Mg4TeSe3 in R3m, F on Se's site, site 3a at 0 0 0.81 by r2SCAN+rVV10 with HSE06 band edges => E_ZPL (hole capture, initial charge 0) 1.84 eV, E_rel (h⁺ capture at q = 0) 1.11 eV, average phonon energy ⟨ħω⟩ for hole trapping at a defect of charge 0 25 meV, HR factor S, lower limit (h⁺ capture, charge state 0) 44.1, classical barrier for nonradiative hole capture in charge state 0 0.12 eV, emission maximum assuming radiative hole capture by a center of charge 0 0.74 eV